orthorhombic Ag3Hf (Pmmn, orthorhombic) was studied in r2SCAN, from the Fermi surface, where its average plasma frequency equals 4.12 eV.
orthorhombic Sc3AsSe2 (Immm, orthorhombic) was studied in r2SCAN, from the Fermi surface, where its average plasma frequency equals 4.57 eV.
rhombohedral TaZr3C4 (R-3m, rhombohedral) was studied in r2SCAN, from the Fermi surface, where its average plasma frequency equals 4.73 eV.
Within r2SCAN, from the Fermi surface, tetragonal In4AuIr (P4/mmm, tetragonal) is found to have an average plasma frequency of 6.68 eV.
PbHf2C MAX phase was studied in r2SCAN+rVV10, from the Fermi surface, where its average plasma frequency equals 5.36 eV.
Within r2SCAN, from the Fermi surface, tetragonal Zn2SrSb2 (I4/mmm, tetragonal) is found to have an average plasma frequency of 0.62 eV.
orthorhombic Sc3As2S (Immm, orthorhombic) was studied in r2SCAN, from the Fermi surface, where its average plasma frequency equals 4.15 eV.
orthorhombic AlHf3C (Cmcm, orthorhombic) was studied in r2SCAN, from the Fermi surface, where its average plasma frequency equals 4.14 eV.
Within r2SCAN, from the Fermi surface, YSc2Sb (Cmcm) is found to have an average plasma frequency of 1.04 eV.
Fe3GaGe2 (P6/mmm) was studied in r2SCAN, from the Fermi surface, where its average plasma frequency equals 2.55 eV.
Within r2SCAN, from the Fermi surface, TaZnAl (Amm2) is found to have an average plasma frequency of 2.82 eV.
Within r2SCAN, from the Fermi surface, orthorhombic AlTi2Ge3 (Amm2, orthorhombic) is found to have an average plasma frequency of 3.08 eV.
β-Nb2N was studied in r2SCAN, from the Fermi surface, where its average plasma frequency equals 3.88 eV.
orthorhombic In4SrLi (Immm, orthorhombic) was studied in r2SCAN, from the Fermi surface, where its average plasma frequency equals 4.15 eV.
Within r2SCAN, from the Fermi surface, SrPtZn (Pnma) is found to have an average plasma frequency of 4.13 eV.
Within r2SCAN, from the Fermi surface, trigonal In3Ag2 (P-3m1, trigonal) is found to have an average plasma frequency of 7.34 eV.